Simulation summary

We ran HSE06 on r2SCAN geometries on an H atom (neighbours Zn at 1.72 Å (which has 3 O), In at 2.20 Å (5 O), In at 2.21 Å (5 O); nearest O at 2.37 and 2.64 Å) at interstitial H (charge -1; as H on metal; nearest metals Zn at 1.7 Å, In at 2.2 Å, In at 2.2 Å, Ga at 2.9 Å and In at 3.3 Å) in a-InGaZnO4 at a low density of 4.75 g/cm³ (remark: such values missed their lab check, which had only other elements; a learned potential made the glass; usually not the lowest form at this charge; includes a lasting rearrangement of the glass) and found that its quadrupole coupling C_Q of ²H is 0.047 MHz and its field-gradient asymmetry η is 0.43. We ran rev-vdW-DF2 on the reaction Al(EtCp)Cl* → Al(EtCp)* + Cl* on Al/Co-terminated CoAl(110) (remark: this method puts whole depositions too far uphill) and found that its reaction energy (each species adsorbed separately) is 0.24 eV. When the (20-23)[1-210] symmetric tilt grain boundary in hcp Hf is calculated with PBEsol (remark: not checked against measurements), the work of separation is 3.34 J/m². When 4H-SiC (P63mc) with N on 1.56% of the C sites (7.6×10²⁰ cm⁻³) (periodic array of neutral dopants, site beside 4 Si (quasi-cubic), at the undoped r2SCAN lattice, site symmetry 3m, no spin-orbit coupling) is calculated with LAK on r2SCAN geometries (remark: not checked against measurements; another form is close in energy, and other methods may prefer it), the number of free electrons per dopant is 1. When the gas-phase dissociative ionization e⁻ + Rh(O)H → RhO⁺ + H + 2 e⁻ is calculated with PBE0-D3(BJ)//ωB97X-D3(BJ) (remark: not checked against measurements), the thermochemical threshold energy at 0 K is 11.18 eV. We ran RPBE ΔSCF on r2SCAN+rVV10 geometries on a Cl atom (bonded to Si; one of 2 alike) of intact adsorbed Si2Cl6 on clean Mo(110) surface (adsorbed at an areal density of 0.89/nm²) (remark: not checked against measurements; at best metastable, as a reacted form is lower; a charge-transfer final state, so the main line may lie higher) and found that its core-level Cl 2p3/2 binding-energy shift (relative to Cl bonded to Si in gaseous Si2Cl6, after adding the adsorbate-free surface's work function) is -1.45 eV. We ran r2SCAN+rVV10 on a 6-atom molybdenum cluster on the bare (0001) face of β-Si3N4 (most favorable adsorption geometry found, cluster unreacted with the surface) (remark: this method missed its lab check; an atom lies within the surface; the surface is metastable, as it has a lower form; the flat form isn't level) and found that its energy to detach one atom as an isolated adatom is -0.32 eV. We ran B2GP-PLYP-D3(BJ)//ωB97X-D3(BJ) on the gas-phase dissociative electron attachment e⁻ + SiHMeCl2 → SiHCl2 + CH3⁻ (remark: not checked against measurements) and found that its thermochemical threshold energy at 0 K is 3.92 eV. When a Ga atom (bonded to 4 O and 1 H; to 6 O without the defect; 1.74 Å from the defect) at an O vacancy holding one H (charge -1; as H on metal; the missing O was bonded to 2 In, 1 Ga and 1 Zn; nearest metals Zn at 1.8 Å, In at 1.8 Å, Zn at 2.5 Å, In at 2.7 Å and In at 3.5 Å) in a-In–Ga–Zn–O with cation ratio In:Ga:Zn = 4:1:1 is calculated with r2SCAN (remark: such values missed their lab check; a learned potential made the glass; it may ionize in a larger cell; metals trap two of the electrons, and in HSE06 such forms are almost never as stable as charge +1), the quadrupole coupling C_Q of ⁷¹Ga is -18.2 MHz and the field-gradient asymmetry η is 0.25. We ran r2SCAN-D4//ωB97X-D3(BJ) on the gas-phase dissociation InMe2(OiPr) → InMe2 + OiPr (remark: not checked against measurements) and found that its bond dissociation energy at 0 K is 3.25 eV. When Nb on the W site (Nb_{W}) in 2H-WSe2 in P63/mmc (2H polytype, at the measured lattice, charge -1, atom: W with 6 Se at 2.52 to 2.53 Å, 3.3 Å from the defect) is calculated with r2SCAN ΔSCF (remark: such values missed their lab check, which had only other elements), the core-level W 4f binding-energy shift (relative to the perfect crystal) is -0.44 eV, the initial-state part of the W 4f shift (relative to the perfect crystal) is -0.44 eV and the final-state (screening) part of the W 4f shift (relative to the perfect crystal) is 0.00 eV. When a single Cu adatom on Ta(110) with Pd in a quarter of its top layer is calculated with r2SCAN+rVV10 (remark: not checked against measurements; the added element's arrangement is assumed), the hopping diffusion barrier in the easiest direction is 0.423 eV. We ran r2SCAN on an O atom (bonded to 3 Ga; 3.67 Å from the defect) at an O vacancy (charge +2; the missing O was bonded to 3 Ga; nearest metals Ga at 1.9 Å, Ga at 2.0 Å, Ga at 2.1 Å, Ga at 2.7 Å and Ga at 2.9 Å) in amorphous Ga2O3 (remark: not checked against measurements; a learned potential made the glass; without the cell's charged background, about 0.2 eV higher per unit of positive charge; with the core hole its sign may differ) and found that its initial-state O 1s binding-energy shift (relative to its element's mean in the defect-free film) is 0.08 eV and its initial-state O 1s binding-energy shift (relative to the same atom without the defect) is 0.08 eV. We ran DD-PBE0 on HSE06 geometries on an O vacancy defect (Vac_{O}) in hexagonal GeO2 (+1 charge state, S = 1/2, symmetry close to C1) (remark: this charge is never the stable one) and found that its net spin on all the Ge atoms is 0.65 electrons and its net spin on all the O atoms is 0.35 electrons. When the gas-phase reaction MoCl(OH)4 → Mo(OH)4 + Cl is calculated with ωB97M-V//PBE0-D3(BJ), the bond dissociation enthalpy at 298 K is 311.6 kJ/mol, the Gibbs energy of reaction at 298 K and 1 bar is 266 kJ/mol, the Gibbs energy of reaction at 500 K and 1 bar is 235 kJ/mol and the Gibbs energy of reaction at 700 K and 1 bar is 205 kJ/mol. We ran PBEsol on the asymmetric Σ3 (22-1)/(001) tilt boundary about [1-10] in rock-salt-structured TiC (remark: not checked against measurements) and found that its work of separation is 3.56 J/m². We ran ωB97M-V//ωB97X-D3(BJ) on the product complex of the gas-phase reaction Al(CH3CH(CH3)O)(CH3)2 + Si(OH)(NH2)3 → Al(OSi(NH2)3)(CH3)2 + CH3CH(CH3)OH (singlet; second reactant: a molecular model of a silanol on nitride; surface modeled: silicon nitride) (remark: not checked against measurements) and found that its enthalpy at 298 K relative to the separated reactants is -147.1 kJ/mol. When the reaction Rh(hfac)* → Rh(CF3C(O)CC(CF3)O)* + H* on Rh(211) (hfac: hexafluoroacetylacetonate) is calculated with harmonic transition-state theory on r2SCAN+rVV10//rev-vdW-DF2 (remark: the same calculation in rev-vdW-DF2 missed its lab check on barriers; the slab's lower magnetic state isn't used), the log10 of the forward rate constant in s⁻¹ (200 °C) is 4.2, the log10 of the forward rate constant in s⁻¹ (300 °C) is 5.7, the log10 of the forward rate constant in s⁻¹ (400 °C) is 6.8 and the log10 of the backward rate constant in s⁻¹ (300 °C, per site at unit coverages) is 4.7. We ran transition-state theory on r2SCAN-D4//PBE0-D3(BJ) on the gas-phase reaction Te(tBu)2 + HF → Te(tBu)F + isobutane (remark: not checked against measurements; the barrier from the reactants' complex may be much higher) and found that its log10 of the rate per molecule in s⁻¹ under 100 Pa of the co-reactant (200 °C) is -15.4, its log10 of the rate per molecule in s⁻¹ under 100 Pa of the co-reactant (300 °C) is -12.2 and its log10 of the rate per molecule in s⁻¹ under 100 Pa of the co-reactant (400 °C) is -9.9. We ran r2SCAN + spin-orbit coupling + Boltzmann transport with a constant mean free path on Ti2Ni-type Hf2Co (r²SCAN geometry) (remark: the same calculation in r2SCAN missed its lab check) and found that its apparent carrier density from the size of the mean Hall coefficient at 295 K is 7.21 ×10²² cm⁻³ and its Hall mobility at 295 K per nm of mean free path is 0.329 cm²/(V s). We ran r2SCAN+rVV10 on the etch step SF4(g) → 2 F (each on 1 Al) + SF2 (on 1 N) (SF4 breaking its S-F bond) on bare AlN(10-10) (0.93 nm² cell) and found that its zero-point correction to the reaction energy (from the separated reactants to the product) is 0.01 eV. We ran RPBE//rev-vdW-DF2 on the (010) surface of ZrSi2 in Cmcm (outer planes as cut: Si2/Zr/Si/Si at depths of 0.0/2.1/2.9/4.5 Å, axes: 3.7 × 14.8 × 3.7 Å) (remark: not checked against measurements) and found that its surface energy (at mid-range chemical potentials) is 1.8 J/m². When the reaction Si-O + H2O → Si-OH + H-O of one molecule with one Si-O bond in organosilicate glass (SiCOH) with one methyl group to three Si (modelled as Si30C10O55H30) (at one 1.6 Å bond picked as typical, with the attacked Si bonded to 4 O, and the leaving O to 2 Si at an angle of 145° to the bond) is calculated with transition-state theory on r2SCAN+rVV10 (remark: not checked against measurements; the glass is a bond-switching model; no tunnelling or back reaction), the log10 of the prefactor in s⁻¹ (including the zero-point term, 25 °C) is 12.8, the log10 of the rate constant in s⁻¹ (once the molecule is beside the bond, 400 °C) is 0.2, the log10 of the rate per bond in s⁻¹ (in equilibrium with the gas at 1 bar, 400 °C) is -4.3, the log10 of the prefactor in s⁻¹ (including the zero-point term, 400 °C) is 11.8, the log10 of the rate constant in s⁻¹ (once the molecule is beside the bond, 900 °C) is 4.8 and the log10 of the rate per bond in s⁻¹ (in equilibrium with the gas at 1 bar, 900 °C) is -0.4. When Sc-doped wurtzite GaN with Sc on 41.7% of cation sites, filling adjacent (0001) planes one after another (supercell of Ga28Sc20N48, σij = 0 for all components) is calculated with LDA, the lattice constant a is 3.275 Å and the lattice constant c is 5.248 Å. When an O atom (of a hydroxyl; neighbours Zn at 2.00 Å (which has 5 O), Zn at 2.00 Å (4 O), Zn at 2.02 Å (4 O); H at 1.022 Å; 1.02 Å from the defect) at interstitial H (charge +1; as a hydroxyl; nearest metals Zn at 2.4 Å, Zn at 2.4 Å, Zn at 2.4 Å, Zn at 2.5 Å and Zn at 2.5 Å) in a-InZnO (In:Zn = 1:5) is calculated with r2SCAN ΔSCF (remark: a learned potential made the glass; without the cell's charged background, about 0.2 eV higher per unit of positive charge), the core-level O 1s binding-energy shift (relative to its element's mean in the defect-free film) is 1.37 eV. When gaseous Co(tmeda) (name: (tetramethylethylenediamine)cobalt) is calculated with binary-encounter-Bethe (BEB) theory on Hartree-Fock orbitals with an ωB97M-V threshold (remark: not checked against measurements; its ionization threshold is unsure; Hartree-Fock's electronic state may differ from DFT's; a ground state's spin is unsure), the peak total electron-impact ionization cross section is 24.6 Å² and the electron energy at the peak of the ionization cross section is 76 eV. When the reaction SiFI* → SiI* + F* on Si-terminated Mo3Si(110) is calculated with rev-vdW-DF2 (remark: this method missed its lab check; a lower path, on which other bonds change too, may exist; the barrier may be too low, as DFT didn't follow the whole path), the activation barrier from the adsorbed reactant is 1.05 eV. We ran r2SCAN+rVV10 + transition-state theory with a kT/h prefactor on an unsaturated bond on a C atom bonded to three Si atoms, close to the interface of SiO2 on the polar faces of 4H-SiC, model 4 (0.8 Å into the 4H-SiC from interface 2, the C face, (000-1), of 4H-SiC against SiO2, total charge 0, reaction: C• + H2 → C-H + H) (remark: one path at one site in one model; the same calculation in HSE06 missed its lab check) and found that its log10 of the zero-point-corrected forward rate per second (at 125 °C) is 6.8, its log10 of the zero-point-corrected forward rate per second (at 400 °C) is 9.5, its log10 of the zero-point-corrected reverse rate per second (at 125 °C) is 6.8 and its log10 of the zero-point-corrected reverse rate per second (at 400 °C) is 9.5. We ran r2SCAN+rVV10 on an unsupported (011) nanosheet comprising 8 cationic layers of m-ZrO2 (P21/c) (4 H2O(ads) per side per cell, cell area 38 Å²) (remark: not checked against measurements; some molecules are loosely bound and turn easily; sensitive to the arrangement of H; the k-mesh can miss a band edge) and found that its electron affinity (from the bulk band edge, mean of both faces) is 1.19 eV. We ran r2SCAN+rVV10 on the reaction SiMe3(NMe2) → SiMe3* + NMe2* (opening one of the surface's Si-Si bonds; SiMe3(NMe2) = (dimethylamino)trimethylsilane) on Si(100)-(2×1) with two H per dimer, one on each dimer atom (slab cell with a surface area of 1.18 nm²) (remark: not checked against measurements) and found that its reaction energy (from the separated reactants to the adsorbed products) is 0.04 eV. We ran HSE06 ΔSCF on r2SCAN+rVV10 geometries on an O atom (in C4H11O3Si; bonded to C and Si) of the adsorbed product of the step O-Si(OEt)3* + H2O → O-Si(OH)(OEt)2* + EtOH (earlier: Si(OEt)4 binds at O-H and loses OEt as EtOH) on α-cristobalite SiO2(101) surface with 4.9 single silanol groups per nm² (adsorbed at an areal density of 0.61/nm²) (remark: not checked against measurements; the product may have lower forms) and found that its core-level O 1s binding-energy shift (relative to O bonded to C and Si in gaseous Si(OEt)4) is 0.38 eV. We ran B2GP-PLYP-D3(BJ)//ωB97X-D3(BJ) on the gas-phase ion-pair formation e⁻ + 1,4-C6H4F2 → C6H4F⁺ (SMILES Fc1cc[c]cc1) + F⁻ + e⁻ (parent molecule: 1,4-difluorobenzene) (remark: not checked against measurements) and found that its thermochemical threshold energy at 0 K is 10.57 eV.